With r2SCAN, we obtain for MoW2O9 [P-3m1] a max. Γ phonon freq. (computed cell) of 1050 cm^-1.

Calculations on a (11-20) slab of Zr4C3N [R-3m] (5.0-Å-thick slab) with r2SCAN yield an electron work function of 3.34 eV.